Calculated properties

Crystal & Space group & Case & Theory & Remark & Result \\
\hline
Pt$_2$NiCu$_3$ & C2/m, No. 12 & - & DFT-LDA & doubtful: it includes the strain energy of another functional's geometry & ΔE$_f$ -0.10 eV per atom \\
PdAu2In & I-4m2 & Mg substituting for In, 1 in 8 & r2SCAN meta-GGA & - & a 4.131 angstrom; c 8.131 angstrom; mean distance between the dopant and its 12 nearest neighbours 2.881 angstrom; ΔV$_{atom}$/V$_{atom}$ -0.684 % \\